First-principles data

BaTl2 (space group P6/mmm) by PBE+D3(BJ) (remark: doubtful: it relaxed to a cell whose proportions differ from the given one's by over 8%) → calculated band gap 0.0 eV
HfSSe (space group P3m1, No. 156) by GW (G₀W₀@LDA) → calculated band gap 1.2 eV
Ga2AlSb3 (space group Imm2, No. 44), (001) in-plane biaxial strain of +3.6% by rSCAN (remark: doubtful: so small a gap may close between the k-points) → calculated band gap 0.1 eV
Sc3AlN4 (space group Cmmm) by HSE06 → calculated band gap 1.3 eV